Within collision theory for hard spheres 5 Å across, the bimolecular gas-phase exchange BHBr2 + AlH3 → BH2Br + AlH2Br (remark: not checked against measurements; no saddle was found, and the real rate may be far lower; the pair may be trapped as a complex) is found to have a log10 of an upper bound on the rate constant in cm³ molecule⁻¹ s⁻¹ (100 °C, high-pressure limit) of -9.4, a log10 of an upper bound on the rate constant in cm³ molecule⁻¹ s⁻¹ (200 °C, high-pressure limit) of -9.3, a log10 of an upper bound on the rate constant in cm³ molecule⁻¹ s⁻¹ (300 °C, high-pressure limit) of -9.3 and a log10 of an upper bound on the rate constant in cm³ molecule⁻¹ s⁻¹ (400 °C, high-pressure limit) of -9.2.

Within collision-limit rate theory on PW6B95-D3(BJ)//ωB97X-D3(BJ), the gas-phase reaction of Rh(hfac)(CO)2 with H2O2 giving Rh(OOH)(CO)2 and hexafluoroacetylacetone (enol form) (Hhfac: hexafluoroacetylacetone (enol), hfac: hexafluoroacetylacetonate) (remark: the same calculation in ωB97M-V missed its lab check on rates; no saddle was found, and the real rate may be far lower; a second search found a slower path, over a saddle) is found to have a log10 of an upper bound on the rate constant in cm³ molecule⁻¹ s⁻¹ (100 °C, high-pressure limit) of -21.7, a log10 of an upper bound on the rate constant in cm³ molecule⁻¹ s⁻¹ (200 °C, high-pressure limit) of -18.7, a log10 of an upper bound on the rate constant in cm³ molecule⁻¹ s⁻¹ (300 °C, high-pressure limit) of -16.7 and a log10 of an upper bound on the rate constant in cm³ molecule⁻¹ s⁻¹ (400 °C, high-pressure limit) of -15.3.

the bimolecular gas-phase exchange ZrH3Cl + AlH3 → ZrH4 + AlH2Cl was studied in collision-limit rate theory on CCSD(T)//ωB97X-D3(BJ) (remark: not checked against measurements; no saddle was found, and the real rate may be far lower; the pair may be trapped as a complex), where its log10 of an upper bound on the rate constant in cm³ molecule⁻¹ s⁻¹ (100 °C, high-pressure limit) equals -18.7, its log10 of an upper bound on the rate constant in cm³ molecule⁻¹ s⁻¹ (200 °C, high-pressure limit) equals -16.7, its log10 of an upper bound on the rate constant in cm³ molecule⁻¹ s⁻¹ (300 °C, high-pressure limit) equals -15.4 and its log10 of an upper bound on the rate constant in cm³ molecule⁻¹ s⁻¹ (400 °C, high-pressure limit) equals -14.5.

the bimolecular gas-phase exchange WH3(O)F + AlH3 → WH4(O) + AlH2F was studied in collision-limit rate theory on r²SCAN-D4//ωB97X-D3(BJ) (remark: not checked against measurements; no saddle was found, and the real rate may be far lower; the pair may be trapped as a complex), where its log10 of an upper bound on the rate constant in cm³ molecule⁻¹ s⁻¹ (100 °C, high-pressure limit) equals -10.7, its log10 of an upper bound on the rate constant in cm³ molecule⁻¹ s⁻¹ (200 °C, high-pressure limit) equals -10.2, its log10 of an upper bound on the rate constant in cm³ molecule⁻¹ s⁻¹ (300 °C, high-pressure limit) equals -10.0 and its log10 of an upper bound on the rate constant in cm³ molecule⁻¹ s⁻¹ (400 °C, high-pressure limit) equals -9.8.

the bimolecular gas-phase exchange WBr5 + AlCl3 → WBr4Cl + AlBrCl2 was studied in collision-limit rate theory on CCSD(T)//ωB97X-D3(BJ) (remark: not checked against measurements; no saddle was found, and the real rate may be far lower; strong spin-orbit coupling is left out), where its log10 of an upper bound on the rate constant in cm³ molecule⁻¹ s⁻¹ (100 °C, high-pressure limit) equals -10.0, its log10 of an upper bound on the rate constant in cm³ molecule⁻¹ s⁻¹ (200 °C, high-pressure limit) equals -9.9, its log10 of an upper bound on the rate constant in cm³ molecule⁻¹ s⁻¹ (300 °C, high-pressure limit) equals -9.8 and its log10 of an upper bound on the rate constant in cm³ molecule⁻¹ s⁻¹ (400 °C, high-pressure limit) equals -9.8.

Within collision theory for hard spheres 5 Å across, the gas-phase oxidative addition Ru(PhEt) + Cl2 → Ru(PhEt)Cl2 (PhEt: ethylbenzene) (remark: not checked against measurements; no saddle was found, and the real rate may be far lower; needs a change of spin, so may be far slower; may be far slower at low pressure) is found to have a log10 of an upper bound on the rate constant in cm³ molecule⁻¹ s⁻¹ (100 °C, singlet path, high-pressure limit) of -9.5, a log10 of an upper bound on the rate constant in cm³ molecule⁻¹ s⁻¹ (200 °C, singlet path, high-pressure limit) of -9.5, a log10 of an upper bound on the rate constant in cm³ molecule⁻¹ s⁻¹ (300 °C, singlet path, high-pressure limit) of -9.4 and a log10 of an upper bound on the rate constant in cm³ molecule⁻¹ s⁻¹ (400 °C, singlet path, high-pressure limit) of -9.4.

Within collision-limit rate theory on PBE0-D3(BJ)//ωB97X-D3(BJ), the gas-phase ligand exchange ScCp2Cl + Al(CH3)3 → Sc(CH3)CpCl + Al(CH3)2Cp (remark: not checked against measurements; no saddle was found, and the real rate may be far lower) is found to have a log10 of an upper bound on the rate constant in cm³ molecule⁻¹ s⁻¹ (100 °C, high-pressure limit) of -28.4, a log10 of an upper bound on the rate constant in cm³ molecule⁻¹ s⁻¹ (200 °C, high-pressure limit) of -24.2, a log10 of an upper bound on the rate constant in cm³ molecule⁻¹ s⁻¹ (300 °C, high-pressure limit) of -21.4 and a log10 of an upper bound on the rate constant in cm³ molecule⁻¹ s⁻¹ (400 °C, high-pressure limit) of -19.4.

the bimolecular gas-phase exchange SnCl2 + Ga(CH3)3 → Sn(CH3)Cl + Ga(CH3)2Cl was studied in collision-limit rate theory on r²SCAN-D4//ωB97X-D3(BJ) (remark: not checked against measurements; no saddle was found, and the real rate may be far lower), where its log10 of an upper bound on the rate constant in cm³ molecule⁻¹ s⁻¹ (100 °C, high-pressure limit) equals -10.4, its log10 of an upper bound on the rate constant in cm³ molecule⁻¹ s⁻¹ (200 °C, high-pressure limit) equals -10.1, its log10 of an upper bound on the rate constant in cm³ molecule⁻¹ s⁻¹ (300 °C, high-pressure limit) equals -10.0 and its log10 of an upper bound on the rate constant in cm³ molecule⁻¹ s⁻¹ (400 °C, high-pressure limit) equals -9.8.

Within collision-limit rate theory on PBE0-D3(BJ)//ωB97X-D3(BJ), the gas-phase proton-transfer reaction ZrHCl3 + H2 → ZrH2Cl2 + HCl (remark: the same calculation in ωB97M-V missed its lab check on rates; no saddle was found, and the real rate may be far lower) is found to have a log10 of an upper bound on the rate constant in cm³ molecule⁻¹ s⁻¹ (100 °C, high-pressure limit) of -35.8, a log10 of an upper bound on the rate constant in cm³ molecule⁻¹ s⁻¹ (200 °C, high-pressure limit) of -29.9, a log10 of an upper bound on the rate constant in cm³ molecule⁻¹ s⁻¹ (300 °C, high-pressure limit) of -26.0 and a log10 of an upper bound on the rate constant in cm³ molecule⁻¹ s⁻¹ (400 °C, high-pressure limit) of -23.2.

Within collision-limit rate theory on ωB97M-V//ωB97X-D3(BJ), the gas-phase proton-transfer reaction ZrH2F2 + H2 → ZrH3F + HF (remark: this method missed its lab check on rates; no saddle was found, and the real rate may be far lower) is found to have a log10 of an upper bound on the rate constant in cm³ molecule⁻¹ s⁻¹ (100 °C, high-pressure limit) of -40.5, a log10 of an upper bound on the rate constant in cm³ molecule⁻¹ s⁻¹ (200 °C, high-pressure limit) of -33.7, a log10 of an upper bound on the rate constant in cm³ molecule⁻¹ s⁻¹ (300 °C, high-pressure limit) of -29.3 and a log10 of an upper bound on the rate constant in cm³ molecule⁻¹ s⁻¹ (400 °C, high-pressure limit) of -26.2.

the gas-phase oxidative insertion of Ir(Me-amd)(CO) into SiH2Cl2 to form IrH(Me-amd)(SiHCl2)(CO) (Me-amd: N,N'-dimethylacetamidinate) was studied in collision theory for hard spheres 5 Å across (remark: not checked against measurements; no saddle was found, and the real rate may be far lower; may be far slower at low pressure; a second search found a slower path, over a saddle), where its log10 of an upper bound on the rate constant in cm³ molecule⁻¹ s⁻¹ (100 °C, high-pressure limit) equals -9.6, its log10 of an upper bound on the rate constant in cm³ molecule⁻¹ s⁻¹ (200 °C, high-pressure limit) equals -9.5, its log10 of an upper bound on the rate constant in cm³ molecule⁻¹ s⁻¹ (300 °C, high-pressure limit) equals -9.5 and its log10 of an upper bound on the rate constant in cm³ molecule⁻¹ s⁻¹ (400 °C, high-pressure limit) equals -9.5.

the bimolecular gas-phase exchange ScH2Cl + BH3 → ScH3 + BH2Cl was studied in collision-limit rate theory on PBE0-D3(BJ)//ωB97X-D3(BJ) (remark: not checked against measurements; no saddle was found, and the real rate may be far lower; the pair may be trapped as a complex), where its log10 of an upper bound on the rate constant in cm³ molecule⁻¹ s⁻¹ (100 °C, high-pressure limit) equals -27.6, its log10 of an upper bound on the rate constant in cm³ molecule⁻¹ s⁻¹ (200 °C, high-pressure limit) equals -23.7, its log10 of an upper bound on the rate constant in cm³ molecule⁻¹ s⁻¹ (300 °C, high-pressure limit) equals -21.2 and its log10 of an upper bound on the rate constant in cm³ molecule⁻¹ s⁻¹ (400 °C, high-pressure limit) equals -19.4.

Within collision-limit rate theory on CCSD(T)//ωB97X-D3(BJ), the gas-phase protolysis TaH3I2 + H2 → TaH4I + HI (remark: the same calculation in ωB97M-V missed its lab check on rates; no saddle was found, and the real rate may be far lower) is found to have a log10 of an upper bound on the rate constant in cm³ molecule⁻¹ s⁻¹ (100 °C, high-pressure limit) of -35.5, a log10 of an upper bound on the rate constant in cm³ molecule⁻¹ s⁻¹ (200 °C, high-pressure limit) of -29.7, a log10 of an upper bound on the rate constant in cm³ molecule⁻¹ s⁻¹ (300 °C, high-pressure limit) of -25.9 and a log10 of an upper bound on the rate constant in cm³ molecule⁻¹ s⁻¹ (400 °C, high-pressure limit) of -23.2.